Calculated properties

the reaction CHCCHCH(O)CCHC* → CHCCH(O)CHCCH* + C* on Rh(100) was studied in RPBE//rev-vdW-DF2, where its ETS − EIS, with the adsorbed reactant as initial state equals 1.06 eV.
Within PBEsol on HSE06 geometries, substitutional C on the N site complexed with a Si antisite on the N site (C_N–Si_N) in β-silicon nitride (charge -1, spin 1/2, on the N site with 3 Si at a mean 1.73 Å and the N site with 3 Si at a mean 1.73 Å, about C1 symmetry, nucleus: Si with 4 N at 1.69 to 1.74 Å, 3.05 Å from the atom with the most spin) (remark: this charge is never the stable one; the isotropic part lacks core polarization) is found to have a ²⁹Si isotropic hyperfine coupling constant of -54.8 MHz and an A_dip(²⁹Si) (A∥ = A_iso + 2A_dip) of -1.99 MHz.
Within ωB97M-V//ωB97X-D3(BJ), the gas-phase dissociation Nb(O)Et3 → Nb(O)Et2 + C2H5 (remark: not checked against measurements) is found to have a BDE at 0 K of 2.64 eV.
Substitutional Ag on the Mg site (Ag_Mg) in MgO (magnesium oxide) (charge +1, spin 1, about Oh symmetry) was studied in r2SCAN on HSE06 geometries, where its total silver spin population equals 0.75 electrons, its total magnesium spin population equals 0.01 electrons and its total oxygen spin population equals 1.23 electrons.
polar orthorhombic (Pca21) Hf0.5Zr0.5O2 with Mg on 3.12% of the cation sites and Ta on 6.25% of the cation sites (relaxed lattice parameters and positions (zero stress), one Zr15Hf14Ta2MgO64 SQS, no configurational averaging) was studied in r²SCAN (remark: not checked against measurements), where its average ion-clamped dielectric constant ε∞ equals 4.89.
gaseous SbHF2 (name: difluorohydridoantimony) was studied in binary-encounter-Bethe (BEB) theory on G0W0 levels//ωB97X-D3(BJ) (remark: not checked against measurements), where its electron-impact total ionization cross section (TICS) at 100 eV equals 6.52 Å², its electron-impact total ionization cross section (TICS) at 200 eV equals 5.54 Å², its electron-impact total ionization cross section (TICS) at 500 eV equals 3.46 Å² and its electron-impact total ionization cross section (TICS) at 1000 eV equals 2.15 Å².
An F atom (bonded to Xe, and to Hf of the surface) of intact adsorbed XeF2 on hydroxylated monoclinic HfO2(001) surface (7.6 bridging OH/nm²) (0.95 nm⁻² coverage) was studied in r2SCAN ΔSCF on r2SCAN+rVV10 geometries (remark: its lab check passed, but had no case like this; at best metastable, as a reacted form is lower; less sure, as electrons probably drifted into a level that the hole pulls down), where its F 1s core ionization energy (relative to the vacuum level of the surface with no adsorbate, calibrated using one experimental peak) equals 690.65 eV.
Mo migration by the vacancy mechanism in TiSi in Pnma (on Ti's site, paired with a vacancy of Ti, axes b < c < a, rich limits set by the pure elements or spontaneous vacancies, ignoring other compounds) was studied in optB86b-vdW on r2SCAN geometries (remark: the same calculation in r2SCAN missed its lab check; diffusion in real samples may be far faster), where its Ti-rich activation energy for diffusion via equilibrium vacancies equals 6.75 eV and its Si-rich activation energy for diffusion via equilibrium vacancies equals 5.20 eV.
Within optB88-vdW//rev-vdW-DF2, the elementary step CH3CH(CH3)OH* → CH3CH(CH3)O* + H* over Mo(110) in the presence of 1.7 adsorbed PhEt molecules per nm² (1.75 nm² cell, PhEt: ethylbenzene) (remark: the same calculation in rev-vdW-DF2 missed its lab check on clean surfaces' barriers; the search may have missed a lower arrangement of the layer; the clean surface's cell may differ in width) is found to have a coverage-induced shift of the transition-state energy from its clean-surface value, both relative to the gas phase of 0.13 eV.
Within PBEsol on r2SCAN geometries, substitutional Y on the Ni site (Y_Ni) in Ni3Si (trinickel silicide) in Pm-3m (rich limits from the elemental reference phases or the onset of spontaneous vacancy formation, neglecting secondary compound phases) (remark: not checked against measurements) is found to have a solution energy of Y under Ni-rich conditions, relative to bulk Y of 2.34 eV and a solution energy of Y under Si-rich conditions, relative to bulk Y of 1.63 eV.
HBr adsorbed on the clean GaSb(110) surface (intact molecule, surface coverage 0.63 nm^-2) was studied in r2SCAN+rVV10 (remark: this method missed its lab check; at best metastable, as a reacted form is lower in r2SCAN+rVV10), where its Ead (negative values indicate attraction to the surface) equals -0.35 eV.
Within HSE06 + one-dimensional multiphonon theory, substitutional Ge on the Si site complexed with an O vacancy defect (Ge_Si–Vac_O) in α-quartz silica in P3221 (net magnetization 1 μB (q = +1), 0 μB (q = 0), metastable geometry for q = +1) (remark: one charge is never the lowest (negative U); the carrier changes its orbital on the way; from an extrapolated curve; such values missed their lab check badly, and real capture can be far faster) is found to have a direct NMP hole capture cross section, 300 K, charge state 0 of 7.5e-16 cm², a direct NMP hole capture cross section, 150 K, charge state 0 of 1e-15 cm², a direct NMP hole capture cross section, 450 K, charge state 0 of 6.5e-16 cm², a nonradiative hole capture coefficient at room temperature, direct multiphonon emission, for a centre initially in charge state 0 of 4.3e-09 cm³/s and a thermal activation energy of σp near 300 K, hole capture by the defect in charge state 0 of -0.01 eV.